DFT results

Q: What does PET-OMat-S (machine-learned potential) give for TaMnC in No. 189?
A: The G_Hill is 189.2 GPa, the Young's modulus E in the Hill approximation is 473.9 GPa, the C11 is 565.5 GPa, the C12 is 187.3 GPa, the C13 is 210.2 GPa and the C33 is 522.5 GPa.

Task: estimate the PET-OMat-S (machine-learned potential) result for La2YScO6 in No. 187 (-2% uniaxial strain parallel to [0001]).
Answer: atomic volume 20 Å^3/atom

Q: What does GLLB-SC give for CaSn2O5 in No. 15?
A: The me* is 0.37 m_e.

Q: What does DSH give for Mg2NbN3 in Cmce?
A: The calculated direct gap Eg,dir is 2.710 eV.

Q: What does DFT-HSE06 give for Ca3SiO in No. 74 (+1% uniaxial strain parallel to [010])?
A: The d_max from Si to its first coordination shell is 3.566 angstrom and the mean ε_trans is -0.171 %.

Task: estimate the OFR2 result for Pt4AgPdGe2 in No. 8.
Answer: near-Fermi-level density of states (DOS, window half-width ≈ 0.2 eV) 0.378 states/eV per atom

Q: What does MGGAC give for V3SnO8 in P2 (+1.5% biaxial strain in the (100) plane)?
A: The net spin moment is 0.2 Bohr magnetons per atom.

Q: What does rMS-RPBEl give for LaY2Co2B2O3 in No. 139 (+1% (001) biaxial strain)?
A: The near-Fermi-level density of states (DOS, window half-width ≈ 0.2 eV) is 0.293 states/eV per atom.

Q: What does r2SCAN+D3(BJ) give for Ti2PtS6 in No. 164 (in the Hf2PtS6 lattice)?
A: The avg. NN distance rNN is 2.444 angstrom and the mean Ti-site bond distance (CN = 6) is 2.466 angstrom.

Task: estimate the DFT-HSE06 result for HfRu4Zn2Ge in P4/mmm.
Answer: C33 338.1 GPa, C44 120.9 GPa, isotropic Poisson ratio (VRH) 0.291, longitudinal sound velocity vl (polycrystalline) 5.568 km/s, polycrystalline shear wave velocity 3.024 km/s and Debye temperature derived from elastic moduli 414.8 K

Task: estimate the MACE-MPA-0+D3(BJ) (machine-learned potential) result for LaZrNO2 in Imma.
Answer: energy difference ΔE with respect to the Pmma phase -115.1 meV per atom

Q: What does PET-OMat-S (machine-learned potential) give for Zr6In2N in P4/mmm?
A: The formation enthalpy is -0.6 eV atom⁻¹.